PBEsol run on B diffusion along the fcc-Rh (001) Σ5 twist grain boundary (remark: the same calculation in r2SCAN missed its lab check; may depend on the cell's width) finished: energy penalty for interstitial occupancy by B relative to its most stable state there = 0.00 eV